Task: estimate the r2SCAN result for MnIr3 (P63/mmc).
Answer: spin polarization of the current (negative for minority spin) 0.00 %, minimum plasma frequency over all directions 2.74 eV, maximum directional plasma frequency ω_p,max 3.74 eV, ρλ 13.2 10⁻¹⁶ Ω m², ρλ along the best axis 9.0 10⁻¹⁶ Ω m² and ρ_0λ along the worst transport axis 17.1 10⁻¹⁶ Ω m²

Q: What does r2SCAN+rVV10 give for the (100) Ag₂CdSnTe₂Se₂ surface (C2) (remark: may be polar)?
A: The E_surf is 0.7 J/m².

Task: estimate the r2SCAN result for the (10-10) Al₂C surface (P6₃/mmc).
Answer: E_vac − E_F 3.3 eV

Q: What does r2SCAN give for Y4TiN5 (I4)?
A: The net magnetization is 0.0 μB per atom.